Calculated properties

Compound & Case & Theory & Remark & Result \\
\hline
V_O defect in amorphous In-Sb oxide, In/Sb = 5/1 & mean over sites & DD-PBE0 + transition-state theory with r²SCAN prefactors & a learned potential made the glass; not checked against measurements & log10 of the vacancy hop rate (s⁻¹), lowest-barrier hop, charge state +2, 100 °C 5.6; log10 of the vacancy hop rate (s⁻¹), lowest-barrier hop, charge state +2, 250 °C 7.7; log10 of the vacancy hop rate (s⁻¹), lowest-barrier hop, charge state +2, 400 °C 8.9 \\
interstitial O in amorphous In-Ga-Zn oxide (In:Ga:Zn = 2:1:3) & mean over sites & HSE06 + transition-state theory with r²SCAN prefactors & a learned potential made the glass; not checked against measurements; it may sooner change its charge at some sites; a lower hop is often missed & log10 of the excess oxide-ion jump frequency per second via the lowest-barrier path, q = -2, at 100 °C -0.3; log10 of the excess oxide-ion jump frequency per second via the lowest-barrier path, q = -2, at 250 °C 3.5; log10 of the excess oxide-ion jump frequency per second via the lowest-barrier path, q = -2, at 400 °C 5.6 \\
interstitial oxygen in amorphous indium gallium zinc oxide (In:Ga:Zn = 2:3:1) & mean over sites & HSE06 + transition-state theory with r²SCAN prefactors & a learned potential made the glass; not checked against measurements; it may sooner change its charge at some sites; a lower hop is often missed & log10 of the excess oxide-ion jump frequency per second via the lowest-barrier path, q = -2, at 100 °C 1.4; log10 of the excess oxide-ion jump frequency per second via the lowest-barrier path, q = -2, at 250 °C 4.7; log10 of the excess oxide-ion jump frequency per second via the lowest-barrier path, q = -2, at 400 °C 6.5 \\
Cl on O's site in amorphous In-Ga-Zn oxide (In:Ga:Zn = 3:2:1) & mean over sites & HSE06 (relaxed in HSE06) + transition-state theory with r²SCAN prefactors & a learned potential made the glass; not checked against measurements; a lower hop is often missed; one hop doesn't show how mobile it is & log10 k$_{hop}$ for Cl relocating by its lowest-barrier hop, k in s⁻¹, q = +1, 100 °C -10.6; log10 k$_{hop}$ for Cl relocating by its lowest-barrier hop, k in s⁻¹, q = +1, 250 °C -3.8; log10 k$_{hop}$ for Cl relocating by its lowest-barrier hop, k in s⁻¹, q = +1, 400 °C 0.0 \\
Cl_O defect in a-In-Zn-O (In/Zn = 2/1) & mean over sites & HSE06 (relaxed in HSE06) + transition-state theory with r²SCAN prefactors & a learned potential made the glass; not checked against measurements; only 4 of 8 sites gave a value; a lower hop is often missed; one hop doesn't show how mobile it is & log10 k$_{hop}$ for Cl relocating by its lowest-barrier hop, k in s⁻¹, q = +1, 100 °C -7.7; log10 k$_{hop}$ for Cl relocating by its lowest-barrier hop, k in s⁻¹, q = +1, 250 °C -1.6; log10 k$_{hop}$ for Cl relocating by its lowest-barrier hop, k in s⁻¹, q = +1, 400 °C 1.7 \\
O vacancy occupied by two H in amorphous Ga-Zn oxide with Ga:Zn = 1:5 & mean over sites & HISS + transition-state theory with r²SCAN prefactors & a learned potential made the glass; not checked against measurements & lg(k/s⁻¹) for the lowest-barrier H jump from metal to metal at 100 °C in charge state 0 1.8; lg(k/s⁻¹) for the lowest-barrier H jump from metal to metal at 250 °C in charge state 0 5.1; lg(k/s⁻¹) for the lowest-barrier H jump from metal to metal at 400 °C in charge state 0 7.0 \\
V_O+H complex in a-InWO with In:W = 14:1 & mean over sites & r²SCAN + transition-state theory & a learned potential made the glass; not checked against measurements; only 6 of 12 sites gave a value; in r2SCAN it would probably ionise first at most sites & log10 of the hop rate (s⁻¹) for the lowest-barrier jump of metal-bound H to form a hydroxyl, charge state +1, 100 °C -3.7; log10 of the hop rate (s⁻¹) for the lowest-barrier jump of metal-bound H to form a hydroxyl, charge state +1, 250 °C 1.1; log10 of the hop rate (s⁻¹) for the lowest-barrier jump of metal-bound H to form a hydroxyl, charge state +1, 400 °C 3.8 \\
interstitial hydrogen in amorphous indium tantalum oxide (In:Ta = 5:1) & mean over sites & DD-PBE0 + transition-state theory with r²SCAN prefactors & a learned potential made the glass; not checked against measurements; in r2SCAN it would probably ionise first at most sites & lg(k/s⁻¹) for the lowest-barrier H jump from metal to metal at 100 °C in charge state -1 0.1; lg(k/s⁻¹) for the lowest-barrier H jump from metal to metal at 250 °C in charge state -1 3.9; lg(k/s⁻¹) for the lowest-barrier H jump from metal to metal at 400 °C in charge state -1 6.0 \\
O-site Cl dopant in a-InGaZnO$_4$ & mean over sites & HSE06 (relaxed in HSE06) + transition-state theory with r²SCAN prefactors & a learned potential made the glass; not checked against measurements; a lower hop is often missed; one hop doesn't show how mobile it is & log10 k$_{hop}$ for Cl relocating by its lowest-barrier hop, k in s⁻¹, q = +1, 100 °C -10.1; log10 k$_{hop}$ for Cl relocating by its lowest-barrier hop, k in s⁻¹, q = +1, 250 °C -3.4; log10 k$_{hop}$ for Cl relocating by its lowest-barrier hop, k in s⁻¹, q = +1, 400 °C 0.3 \\
an O vacancy holding one H in amorphous In-Ga-Zn oxide (In:Ga:Zn = 3:1:2) & mean over sites & HISS + transition-state theory with r²SCAN prefactors & a learned potential made the glass; not checked against measurements; in r2SCAN it would probably ionise first at some sites & log10 of the hop rate (s⁻¹) for the lowest-barrier jump of metal-bound H to form a hydroxyl, charge state +1, 250 °C -0.1 \\
interstitial molecular O$_2$ in amorphous gallium zinc oxide (Ga:Zn = 1:1) & mean over sites beside voids & HSE06 + transition-state theory with r²SCAN prefactors & a learned potential made the glass; not checked against measurements; it may sooner change its charge at most sites; a lower hop is often missed; one hop doesn't show how mobile it is & log10 of the lowest-barrier hop's rate per second, charge 0, O$_2$ moving to another site, at 100 °C -5.1; log10 of the lowest-barrier hop's rate per second, charge 0, O$_2$ moving to another site, at 250 °C -0.2; log10 of the lowest-barrier hop's rate per second, charge 0, O$_2$ moving to another site, at 400 °C 2.6 \\
an O vacancy in amorphous Ga-Sn oxide (Ga:Sn = 1:1) & mean over sites & HISS + transition-state theory with r²SCAN prefactors & a learned potential made the glass; not checked against measurements & log10 of the vacancy hop rate (s⁻¹), lowest-barrier hop, charge state +2, 100 °C 2.0; log10 of the vacancy hop rate (s⁻¹), lowest-barrier hop, charge state +2, 250 °C 5.1; log10 of the vacancy hop rate (s⁻¹), lowest-barrier hop, charge state +2, 400 °C 6.9 \\